Calculated properties

[r2SCAN+rVV10] InTlSeS (space group R3m), (11-20) face: surface energy σ = 0.5 J m⁻²
[r2SCAN meta-GGA] Nb2SiC (space group P6_3/mmc), (10-11) face: surface energy σ = 2.3 J m⁻²
[r2SCAN meta-GGA] PtReNb2B5 (space group P-3m1), (01-17) face: surface energy σ = 1.8 J m⁻²
[r2SCAN meta-GGA] LiGdAg2Ir2S6O24 (space group Cc), (021) face (remark: perhaps lowered by a distortion): surface energy σ = 0.7 J m⁻²
[r2SCAN meta-GGA] ZrCuCsSe3 (space group Cmcm), (010) face: surface energy σ = 0.3 J m⁻²
[r2SCAN meta-GGA] CdPd (space group P4/mmm), (110) face: surface energy σ = 1.2 J m⁻²
[r2SCAN+rVV10] ZnRbH2 (space group P4/mbm), (101) face (remark: perhaps lowered by a distortion): surface energy σ = 0.1 J m⁻²
[r2SCAN meta-GGA] Al3Fe (space group P4_2/mnm), (110) face, NSP calculation (remark: may be polar): surface energy σ = 2.0 J m⁻²